DFT results

Task: estimate the r²SCAN+U result for K3Fe2O4 in Fdd2 (at 300 kelvin).
Answer: single-grain lattice thermal conductivity κl (a axis, 100 nm grain) 1.6 W/m-K, lattice contribution to the thermal conductivity along b within one grain of size 100 nm 1.7 W/m-K and lattice thermal conductivity κL of an individual 100 nm crystallite along the c axis 1.1 W/m-K

Q: What does r2SCAN give for orthorhombic lithium magnesium nitride (at 600 kelvin)?
A: The single-grain lattice thermal conductivity κl (a axis, 100 nm grain) is 4.1 W/m-K, the lattice contribution to the thermal conductivity along b within one grain of size 100 nm is 4.5 W/m-K and the lattice thermal conductivity κL of an individual 100 nm crystallite along the c axis is 4.4 W/m-K.

Task: estimate the r2SCAN result for β-FeP4 in C2/c (at 300 K).
Answer: single-grain lattice thermal conductivity κl (a axis, 100 nm grain) 26 W/m-K, lattice contribution to the thermal conductivity along b within one grain of size 100 nm 21 W/m-K and lattice thermal conductivity κL of an individual 100 nm crystallite along the c axis 20 W/m-K

Q: What does r²SCAN+rVV10 give for Ba2CaAl2P4 in C2/m (at 300 kelvin)?
A: The single-grain lattice thermal conductivity κl (a axis, 100 nm grain) is 2.2 W/m-K, the lattice contribution to the thermal conductivity along b within one grain of size 100 nm is 4.1 W/m-K and the lattice thermal conductivity κL of an individual 100 nm crystallite along the c axis is 1.5 W/m-K.

Task: estimate the r2SCAN result for Zr2TiO6 in P42/mnm (at 300 K).
Answer: single-grain lattice thermal conductivity κl (a axis, 100 nm grain) 3.8 W/m-K, lattice contribution to the thermal conductivity along b within one grain of size 100 nm 3.8 W/m-K and lattice thermal conductivity κL of an individual 100 nm crystallite along the c axis 4.2 W/m-K

Task: estimate the r²SCAN+rVV10 result for BaAu2GeS4 in I222 (at 300 kelvin).
Answer: single-grain lattice thermal conductivity κl (a axis, 100 nm grain) 1.9 W/m-K, lattice contribution to the thermal conductivity along b within one grain of size 100 nm 0.51 W/m-K and lattice thermal conductivity κL of an individual 100 nm crystallite along the c axis 0.90 W/m-K

Task: estimate the r2SCAN result for La2MnZnAs2O2 in P-4m2 (at 300 kelvin).
Answer: single-grain lattice thermal conductivity κl (a axis, 100 nm grain) 6.4 W/m-K, lattice contribution to the thermal conductivity along b within one grain of size 100 nm 6.4 W/m-K and lattice thermal conductivity κL of an individual 100 nm crystallite along the c axis 1.9 W/m-K

Q: What does r2SCAN give for Sr3Ge2B6O16 in P-1 (at 600 kelvin)?
A: The single-grain lattice thermal conductivity κl (a axis, 100 nm grain) is 1.9 W/m-K, the lattice contribution to the thermal conductivity along b within one grain of size 100 nm is 1.3 W/m-K and the lattice thermal conductivity κL of an individual 100 nm crystallite along the c axis is 2.2 W/m-K.

Task: estimate the r2SCAN result for Sr3SeO6 in P21/c (at 300 K).
Answer: single-grain lattice thermal conductivity κl (a axis, 100 nm grain) 1.4 W/m-K, lattice contribution to the thermal conductivity along b within one grain of size 100 nm 1.4 W/m-K and lattice thermal conductivity κL of an individual 100 nm crystallite along the c axis 1.5 W/m-K

Q: What does r2SCAN give for LaRh2O6 in P-31m (at 600 K)?
A: The single-grain lattice thermal conductivity κl (a axis, 100 nm grain) is 3.1 W/m-K, the lattice contribution to the thermal conductivity along b within one grain of size 100 nm is 3.1 W/m-K and the lattice thermal conductivity κL of an individual 100 nm crystallite along the c axis is 1.9 W/m-K.

Q: What does r2SCAN give for Mg2Zn3SeS4 in I-4m2 (at 300 K)?
A: The single-grain lattice thermal conductivity κl (a axis, 100 nm grain) is 8.1 W/m-K, the lattice contribution to the thermal conductivity along b within one grain of size 100 nm is 8.1 W/m-K and the lattice thermal conductivity κL of an individual 100 nm crystallite along the c axis is 3.3 W/m-K.

Task: estimate the r²SCAN+rVV10 result for Sr3SeS2 in P-3m1 (at 600 kelvin).
Answer: single-grain lattice thermal conductivity κl (a axis, 100 nm grain) 2.9 W/m-K, lattice contribution to the thermal conductivity along b within one grain of size 100 nm 2.9 W/m-K and lattice thermal conductivity κL of an individual 100 nm crystallite along the c axis 2.6 W/m-K

Task: estimate the r2SCAN result for IrAsS in Pca2_1 (at 300 kelvin).
Answer: single-grain lattice thermal conductivity κl (a axis, 100 nm grain) 14 W/m-K, lattice contribution to the thermal conductivity along b within one grain of size 100 nm 12 W/m-K and lattice thermal conductivity κL of an individual 100 nm crystallite along the c axis 14 W/m-K

Q: What does r2SCAN give for Gd2S3 in Pnma (at 300 K)?
A: The single-grain lattice thermal conductivity κl (a axis, 100 nm grain) is 1.5 W/m-K, the lattice contribution to the thermal conductivity along b within one grain of size 100 nm is 2.9 W/m-K and the lattice thermal conductivity κL of an individual 100 nm crystallite along the c axis is 1.3 W/m-K.

Task: estimate the r2SCAN result for MnAlCr2Se6 in R3 (at 300 kelvin) (remark: metallic, and in good metals electrons carry most of the heat; the lattice part leaves out scattering by electrons, so may be too high).
Answer: single-grain lattice thermal conductivity κl (a axis, 100 nm grain) 2.9 W/m-K, lattice contribution to the thermal conductivity along b within one grain of size 100 nm 2.9 W/m-K and lattice thermal conductivity κL of an individual 100 nm crystallite along the c axis 3.6 W/m-K

Task: estimate the r²SCAN+rVV10 result for GeSiSe3 in P-31m (at 300 kelvin) (remark: metallic, and in good metals electrons carry most of the heat; the lattice part leaves out scattering by electrons, so may be too high).
Answer: single-grain lattice thermal conductivity κl (a axis, 100 nm grain) 2.5 W/m-K, lattice contribution to the thermal conductivity along b within one grain of size 100 nm 2.5 W/m-K and lattice thermal conductivity κL of an individual 100 nm crystallite along the c axis 0.61 W/m-K